Simulation summary

compound, functional, remark, electron barrier height [eV], hole barrier height [eV]
HfN(100) on Th2N2Te(101), r²SCAN+rVV10 with HSE06 band edges, this method failed a lab check: a barrier's change between two metals on one substrate, 0.32, 1.73